Calculated properties

PbSnS$_2$ (P4/mmm, no. 123) was studied in GGA-PBE, where its cell volume per atom equals 26.1 A^3/atom.

Within r²SCAN, Sc$_2$MnSi$_2$ (P4/mbm, no. 127) is found to have a cell volume per atom of 17.2 A^3/atom.

Mn$_2$PN$_3$ (P1, no. 1) was studied in r2SCAN+rVV10, where its cell volume per atom equals 11.3 A^3/atom.

Within r2SCAN+U, MnV$_2$O$_7$ (R-3, no. 148) is found to have a cell volume per atom of 15.1 A^3/atom.